Simulation summary

Formula & Symmetry & Case & Method & Remark & Result \\
\hline
TiCuAl & P-6m2 & (11-20) surface, 8.4 Å film & HSE06 & doubtful: it includes the strain energy of another functional's geometry & specific surface energy 2.0 J m⁻² \\
Ti₃Sn & #139 & (100) face, 8.0 Å thick film & HSE06 & doubtful: it includes the strain energy of another functional's geometry & specific surface energy 1.8 J m⁻² \\
Ru₅RhPt₂ & #156 & (112̄0) face, 6.8 Å thick film & MS0 & - & work function φ 4.6 eV \\
SnGeSe2 & P3m1 & neutral Ge vacancy (site 2 of 3), 36-atom cell & HSE06 & - & theoretical largest eigenvalue gap in the neighborhood of the Fermi level 0.484 eV; theoretical energy separation between the highest filled and lowest empty states 0.000 eV \\
ZrWO₄ & #141 & Zrᵢ (q = 0), 24-atom host supercell & r²SCAN-L & doubtful: a label or description may not fit the structure that was computed & electronic density of states near the Fermi level (within about 0.4 eV) 0.438 states/eV per atom \\
TiPd₆Bi & #123 & V_{Bi} (q = 0), 32-atom host supercell & PBEsol & - & electronic density of states near the Fermi level (within about 0.4 eV) 0.540 states/eV per atom \\
Pd₅Ag₂ & #15 & - & r²SCAN+rVV10 & - & electronic density of states near the Fermi level (within about 0.4 eV) 1.222 states/eV per atom \\
Cs₂TaBr₆ & #225 & (110) face, 11.3 Å thick film & r²SCAN & - & average nearest-neighbour interatomic distance 2.829 Å; film thickness t from the outermost nuclear positions 11.23 Å; shortest nearest-neighbor distance 2.539 Å \\
ZrFeNi₃Pd & #160 & - & r²SCAN & - & electronic density of states near the Fermi level (within about 0.4 eV) 0.782 states/eV per atom; spin polarization around the Fermi energy -52.22 %; maximum site-projected spin moment 3.153 μB \\
Sn₂Si₃C₄Ge & #44 & (010) face, 3.4 Å thick film & PBEsol & doubtful & electronic density of states near the Fermi level (within about 0.2 eV) 0.229 states/eV per atom \\
D022 Pd₃In & - & Ti_{Pd} (site 2 of 2), substituted fraction x = 1/24 & r²SCAN & - & unit-cell edge length a 4.071 Å; c-axis lattice parameter 7.753 Å; mean dopant–neighbour distance over the 12 closest atoms 2.801 Å; atomic volume change ΔΩ/Ω0 0.508 % \\
Y₃Pt₈Cu & #1 & - & HSE06 & - & electronic density of states near the Fermi level (within about 0.4 eV) 0.431 states/eV per atom \\
PdNi₂ & #71 & (100) face, 5.2 Å thick film & PBEsol & - & net spin moment 0.6 μB/atom \\
Ga₂Si₂O₇ & #14 & (010) face, 4.7 Å thick film & PBEsol & - & EA 5.0 eV \\
Ti₅ZnSb₂ & #140 & (101) face, 4.6 Å thick film & HSE06 & doubtful: it includes the strain energy of another functional's geometry & specific surface energy 1.5 J m⁻² \\
Zr₃NbC₄ & #65 & V_{C} (q = 0) (next to 1 Nb and 5 Zr), 32-atom supercell, referenced to the pure elements & r²SCAN & - & E_form 1.3 eV \\
TeSe₂ & #5 & nanosheet, 2-layer stack & r²SCAN+D3(BJ)+SOC & - & cleaving energy 0.4 J m⁻² \\
SrIrIn2Ga2 & Pmma & - & BLYP & - & electronic density of states near the Fermi level (within about 0.4 eV) 0.297 states/eV per atom \\
Sc₂Cu₂Sn & #65 & (100) face, 8.3 Å thick film & PBEsol & - & specific surface energy 1.7 J m⁻² \\
Hf4ZrCo5 & P4/mmm & (101) surface, 9.2 Å film & r²SCAN+rVV10 & doubtful: it includes the strain energy of another functional's geometry & specific surface energy 2.8 J m⁻² \\
Nb₂CoNi₃ & #194 & - & MVS & - & electronic density of states near the Fermi level (within about 0.4 eV) 1.102 states/eV per atom; spin polarization around the Fermi energy -19.58 %; maximum site-projected spin moment 1.708 μB \\
Hf₄Zr₂MnZn₅ & #8 & - & HSE06 & - & theoretical electronic band gap 0.0 eV \\
Zr₄IrGa & #97 & - & SG4 & - & electronic density of states near the Fermi level (within about 0.4 eV) 1.111 states/eV per atom \\
Ga6Al4As3NP6 & C2 & - & PBEsol & - & formation energy -0.4 eV/atom \\